W (Im-3m), S interstitial defect, lowest-energy site, S coordinated by 6 W
functional: r²SCAN
shortest S-W distance: 2.12 Å
distance of S from the nearest ideal W site: 1.59 Å